compound, symmetry, case, functional, strain along the (001) plane normal [%]
tetragonal Ta2NbMo3, No. 139, biaxially strained by -0.75% in the (001) plane, r2SCAN, 0.604
tetragonal Ag8Ni, No. 139, biaxially strained by +3% in the (001) plane, r2SCAN, -4.646